DFT results

Q: What does HSE06 give for RhAsS (No. 198)?
A: The calculated electronic band gap is 1.96 eV.
In the lab, RhAsS (phase not stated) shows a band gap of 1.2 eV.

Task: estimate the G0W0 with spin-orbit coupling result for chalcopyrite MgSnP2.
Answer: calculated electronic band gap 2.38 eV